{"compound": "FePd4Zn", "space_group": "P4/mmm", "system": "+3.6% shear strain between [110] and [001]", "method": "DFT (PBEsol)", "remark": "not the ground state", "magnetic moment [μB per atom]": 0.00}
{"compound": "FeIrPd6", "space_group": "#123", "method": "DFT (PBEsol)", "magnetic moment [μB per atom]": 0.42}
{"compound": "GaO3V", "space_group": "#161", "system": "on the lattice of AlGaO3", "method": "DFT (PBEsol)", "magnetic moment [μB per atom]": 0.40}
{"compound": "FeNi12Ag3", "space_group": "P4/mmm", "method": "DFT (PBEsol)", "magnetic moment [μB per atom]": 0.55}